When Cl on O's site in amorphous InGaZnO4 (cooled at 3 K/ps) (at an O site originally bonded to Zn at 1.99 Å, In at 2.03 Å, In at 2.05 Å) is calculated with HSE06 hybrid DFT (remark: a learned potential made the glass; not checked against measurements; one site in one model; may include the glass's own relaxation), the Fermi level, counted upwards from the conduction band minimum, at which the ion takes two electrons and parts into a neutral O vacancy and a distant ion (charge +1) is 0.25 eV.
We ran HISS on a substitutional fluorine impurity (F_O) in amorphous In-Ga-Zn-O of composition In:Ga:Zn = 1:3:2 (O site, d(Ga–O) = 1.84, 1.85 Å and d(Zn–O) = 1.99 Å in the defect-free cell) (remark: a learned potential made the glass; not checked against measurements; one site in one model; it settled at another place or with other bonds) and found that its Fermi level, counted upwards from the conduction band minimum, at which the ion takes two electrons and parts into a neutral O vacancy and a distant ion (charge +1) is -0.20 eV.